First-principles data

orthorhombic Mg6Zn5Ga (Cmmm); DFT (r2SCAN); CIELAB lightness L* 91; a* value 9; CIELAB yellow-blue coordinate b* 3; C* value in CIELAB color space 9